DFT results

With r²SCAN, we obtain for O6 Sr1 Te1 Ti1 (space group P-31c) (at T = 600 K) an a-axis lattice thermal conductivity of a single 100 nm grain of 3.0 W/mK, a single-grain lattice thermal conductivity κ_l (b axis, 100 nm grain) of 3.0 W/mK and a grain-interior phonon thermal conductivity parallel to c at 100 nm grain size of 1.6 W/mK. Calculations on rhombohedral KNbO3 (space group R3m) with r²SCAN yield a n (E ⊥ c) of 2.239 and a refractive index n_c (E ∥ c) of 2.142. In the lab, KNbO3 (Amm2) shows a refractive index of 2.17 (single crystal, at 633 nm, along c). In the lab, KNbO3 (perovskite, Amm2) shows a refractive index of 2.33 (single crystal, at 514 nm, in the basal plane, 298 K). With r²SCAN, we obtain for LiNdP4N8 (space group Pnma) an rms vibrational amplitude of lithium along a single axis at T = 298 K of 0.095 Å, an rms vibrational amplitude of neodymium along a single axis at T = 298 K of 0.068 Å, an rms vibrational amplitude of phosphorus along a single axis at T = 298 K of 0.052 Å and an rms vibrational amplitude of nitrogen along a single axis at T = 298 K of 0.069 Å. Calculations on Na2B12H12 (space group P21/c) with r²SCAN (remark: without LO-TO splitting) yield a highest phonon wavenumber at q = 0 (without LO–TO splitting) of 2602 cm⁻¹. Calculations on Pb1 Rb2 Te6 Th2 (space group C2/m) (at T = 300 K) with r²SCAN+rVV10 yield a median mean free path of heat carriers of 19 nm, a median v_g of heat-carrying phonons of 1.3 km/s and a median lifetime of the phonons responsible for heat conduction of 14 ps. With r²SCAN, we obtain for Ca1 Cu2 O2 (space group I4_1/amd) a formation energy of -1.54 eV per atom. With r²SCAN, we obtain for In1 Rh3 Sc2 (space group P-3m1) a room-temperature resistivity of 18.0 uOhm cm. Calculations on chalcopyrite AgAlS2 with r²SCAN yield an rms vibrational amplitude of silver along a single axis at T = 298 K of 0.165 Å, an rms vibrational amplitude of aluminum along a single axis at T = 298 K of 0.101 Å and an rms vibrational amplitude of sulfur along a single axis at T = 298 K of 0.111 Å.